First-principles data

- YCuGa₂ (space group Cmmm, no. 65): r²SCAN V/N 18.3 Å3/atom
- MnB₂I₈ (space group C2/m, no. 12): r²SCAN+U+rVV10 effective electron mass at 20° to the [101] direction 1.0 mₑ, electron effective mass along b 1.2 mₑ, effective electron mass at 15° to the [101̄] direction 1.8 mₑ
- NbPd₂Pt₃ (space group P2₁/m, no. 11): r²SCAN unscreened free-electron (Drude) plasma energy 3.96 eV, lowest unscreened intraband plasma energy over electric-field directions 3.61 eV, opaque-surface solar absorptance α_sol 35 %, T_lum (film thickness 10 nm) 11 %, hyperbolic spectral bandwidth Δ(ħω) 0.00 eV, interband ε2 averaged over 800–2500 nm 51
- MnCrS₄ (space group P2/m, no. 10): r²SCAN+rVV10 unscreened free-electron (Drude) plasma energy 2.21 eV, lowest unscreened intraband plasma energy over electric-field directions 1.64 eV, first (lowest) plasmon energy 6.87 eV, opaque-surface solar absorptance α_sol 63 %, T_lum (film thickness 10 nm) 44 %, hyperbolic spectral bandwidth Δ(ħω) 0.00 eV